Computed values

- wurtzite GaN [P63mc], Fe on Ga's site next to P on N's site, charge -1, spin 2, about Cs symmetry, nucleus: Ga with 4 N at 1.90 to 1.96 Å, 3.22 Å from the atom with the most spin, mean of 2 alike: r2SCAN on HSE06 geometries quadrupole coupling eQVzz/h of ⁶⁹Ga -12.1 MHz, net spin on the atom (in its Voronoi cell) 0.008 electrons
- beta-Ga₂O₃ [C2/m, #12], complex formed by a Mg-on-Ga substitution and a Mg-on-Ga substitution, charge 0, spin 1, on the Ga site with 4 O at a mean 1.84 Å and the Ga site with 6 O at a mean 2.00 Å, about C1 symmetry, nucleus: Ga with 4 O at 1.81 to 1.90 Å, 4.82 Å from the atom with the most spin: r2SCAN on HSE06 geometries quadrupole coupling eQVzz/h of ⁶⁹Ga 26.3 MHz, net spin on the atom (in its Voronoi cell) -0.006 electrons